Simulation summary

Task: estimate the DFT (r2SCAN) result for MgPd5Se (space group No. 123).
Answer: real part of the dielectric constant at a wavelength of 633 nm -10 and imaginary part of the dielectric function at 633 nm 19

Task: estimate the r2SCAN shifted to the HSE06 gap result for CuGa2AsSe2 (space group No. 119).
Answer: long-wavelength limit of the optical refractive index n_∞ 3.07, ε_∞ 9.43, index of refraction at 589 nm 3.39, long-wavelength refractive-index anisotropy 0.072, Δn(589 nm) 0.175 and E_onset (direct absorption, α = 1/μm) 0.91 eV

Q: What does r2SCAN+rVV10 shifted to the HSE06 gap give for C15H12ClFN2O5 (space group No. 2)?
A: The long-wavelength limit of the optical refractive index n_∞ is 1.80, the ε_∞ is 3.25, the index of refraction at 589 nm is 1.87, the long-wavelength refractive-index anisotropy is 0.396, the Δn(589 nm) is 0.489 and the Abbe coefficient is 12.

Task: estimate the r2SCAN+rVV10 shifted to the HSE06 gap result for CrUSe4 (space group No. 10).
Answer: refractive index approximately perpendicular to (001) at a wavelength of 589 nm 3.03, refractive index at 589 nm in a direction 5° from the a axis 3.77 and b-axis refractive index at 589 nm 4.04

Task: estimate the r2SCAN shifted to the HSE06 gap result for Ac(CN2)F (space group No. 11).
Answer: RI at 589 nm (41° from the c axis) 1.77, b-axis refractive index at 589 nm 1.79 and refractive index at 589 nm in a direction 27° from the a axis 2.30

Task: estimate the DFT (r2SCAN) result for La4Ag3Zn2 (space group No. 164).
Answer: width of the hyperbolic frequency range 0.00 eV and mean ε2 over 800–2500 nm (interband only, no Drude term) 42

Q: What does DFT (r2SCAN) give for Zr2Ir2SbAs (space group Pm)?
A: The effective electron mass in the b direction is 0.23 m₀, the electron m* at 7° relative to [10−1] is 0.25 m₀ and the electron m* at 7° relative to [101] is 0.27 m₀.

Q: What does DFT (r2SCAN) give for Ti2WRh9 (space group R3m)?
A: The unscreened intraband plasma energy is 4.65 eV, the smallest principal Drude plasma energy ħω_p is 3.93 eV, the energy of the lowest plasmon mode is 10.06 eV, the solar absorptance α_s (opaque) is 35 %, the visible light transmittance of a 10 nm film is 8 % and the width of the hyperbolic frequency range is 0.00 eV.